Calculated properties

In₂B₂PAs₃(010) (Cm, No. 8), 3.7 Å thick film by r2SCAN+D3(BJ)-ATM => ionization potential 5.46 eV
Zr2Ti3RuN6 (C2/m), C substituting for N (site 1 of 2), 16.7% C by DFT (r2SCAN) => density of states within about 0.4 eV of the Fermi level 0.525 states/eV per atom
LaYCu2 (P4/mmm), neutral Y vacancy, 32-atom cell by DFT (r2SCAN) => mean outward shift of the defect site's first shell of neighbours 0.243 Å, largest shift of a host atom 0.275 Å
Ba2Ag6As5 (I4/mmm) by SevenNet-l3i5 (machine-learned potential) => elastic constant C44 15.82 GPa, Poisson's ratio (Hill average) 0.379, longitudinal speed of sound in a polycrystal 3.376 km/s, transverse speed of sound in a polycrystal 1.489 km/s, elastic Debye temperature 174.8 K
LaIr₃Ni₂ (P6/mmm, No. 191), neutral lanthanum antisite on the nickel site, 36-atom cell, chemical potentials of the pure elements by PET-OMat-S (machine-learned potential) => formation energy 1.66 eV
HfP₂S₆ (Fdd2, No. 43), silicon dopant on a phosphorus site, sublattice concentration 1/8 by DFT (LDA) => theoretical widest gap near the Fermi level 2.097 eV, theoretical gap between filled and empty levels 0.000 eV
Sr₄HgPb₂(0001) (R3̄m, No. 166), 9.2 Å thick film by DFT (r2SCAN) => theoretical band gap 0.49 eV
Ti₆PtAu (Pm3̄, No. 200), palladium dopant on a gold site, sublattice concentration 1/4 by r2SCAN+SOC => substitution energy 0.32 eV
MgBi₂(001) (C2/m, No. 12), 8.6 Å thick film by DFT (PBEsol) => work function 4.17 eV
Na₂ZrCl₆ (R3̄, No. 148), freestanding sheet, N = 3 layers by HSEsol => ionization potential 8.99 eV
Sc₅Ag₄In(110) (P4/mmm, No. 123), 9.6 Å thick film by DFT (LDA) (remark: doubtful: it includes the strain energy of another functional's geometry) => surface energy 1.35 J/m2
La2PdCu (Amm2), (010) surface, 7.9 Å film by vdW-DF-cx => density of states within about 0.2 eV of the Fermi level 0.917 states/eV per atom